Ca1 Mg1 O16 P4 Sn2 in C2/m / r2SCAN+rVV10 / volume per atom 12 Å³ per atom
Ba1 Pb3 Se4 in P4/mmm / DFT-PBEsol / volume per atom 30 Å³ per atom
La3 Ni1 Pt2 Sn2 Zn1 in Amm2 / r2SCAN+rVV10 / volume per atom 22 Å³ per atom
Ni3 V4 in P6/mmm / HISS+SOC / volume per atom 12 Å³ per atom
Pd4 Si2 Sr1 in P42/mnm / DFT-PBEsol / volume per atom 17 Å³ per atom
Sb1 Ti5 in Cmmm / DFT-PBEsol / volume per atom 17 Å³ per atom
Co3 Ru1 V4 in Im-3m / HSEsol / volume per atom 12 Å³ per atom
In3As2P in Cmc21 / PET-OMat-S+D3(BJ) (machine-learned potential) / volume per atom 28 Å³ per atom
Sn4 Y3 in Cmcm / PET-MAD-S 1.6 (machine-learned potential) / volume per atom 27 Å³ per atom
Cd3 S2 Se1 in Fdd2 / SevenNet-l3i5 (machine-learned potential) / volume per atom 27 Å³ per atom
Cd2 Si1 in Fm-3m / PET-OMAD-S (machine-learned potential) / volume per atom 21 Å³ per atom
Hf4 Mo1 Pd1 in P4/mmm / MACE-MPA-0 (machine-learned potential) / volume per atom 20 Å³ per atom